At the r²SCAN+D4 level, Ac2SiI2 (R-3m) shows a crystal density of 5.95 g/cm^3 and an energy relative to competing phases of -15 meV/atom. According to r2SCAN, Sr2VH2O2 (I4/mmm) has a crystal density of 4.21 g/cm^3, an energy relative to competing phases of 119 meV/atom, an atomisation energy per atom of 4.40 eV per atom and a DOS(EF) of 0.26 per eV per atom. At the r2SCAN level, Th2Ti4H9 (R3) shows a crystal density of 6.90 g/cm^3, an energy relative to competing phases of 61 meV/atom, an atomisation energy per atom of 3.88 eV per atom and a DOS(EF) of 0.38 per eV per atom. According to r2SCAN, Cu3PaTe4 (P-43m) has a crystal density of 6.66 g/cm^3, an energy relative to competing phases of 186 meV/atom and an atomisation energy per atom of 3.68 eV per atom. According to r2SCAN, NaGaH4 (P3121) has a crystal density of 2.09 g/cm^3, an energy relative to competing phases of 9 meV/atom and an atomisation energy per atom of 2.37 eV per atom. At the r2SCAN level, Ag3VO4 (P1) (without spin polarization) shows a crystal density of 6.03 g/cm^3 and an atomisation energy per atom of 4.29 eV per atom. At the r²SCAN+U level, Cs3Co2O5 (Pm) shows a crystal density of 4.80 g/cm^3 and an energy relative to competing phases of 20 meV/atom. According to r²SCAN+rVV10, NaCuS (P4/nmm) has a crystal density of 4.03 g/cm^3, an energy relative to competing phases of 41 meV/atom and an atomisation energy per atom of 3.54 eV per atom. At the r²SCAN+rVV10 level, Ba2ThP2S (P6_3/mmc) shows a crystal density of 5.43 g/cm^3 and an atomisation energy per atom of 5.33 eV per atom. At the r2SCAN level, HfTa2B7 (P-1) shows a crystal density of 10.66 g/cm^3, an atomisation energy per atom of 7.33 eV per atom and a DOS(EF) of 0.10 per eV per atom. At the PBE level, Sn3Ir2Se3 (R-3) shows a crystal density of 8.56 g/cm^3, an energy relative to competing phases of 80 meV/atom, an atomisation energy per atom of 4.38 eV per atom and a DOS(EF) of 0.01 per eV per atom. In the lab, Sn3Ir2Se3 (rhombohedral, R-3) shows a density of 9.054 g/cm³ (calculated from X-ray cell). According to r2SCAN, K2MgPdF6 (Pmma) has a crystal density of 3.80 g/cm^3, an energy relative to competing phases of 16 meV/atom and an atomisation energy per atom of 4.11 eV per atom.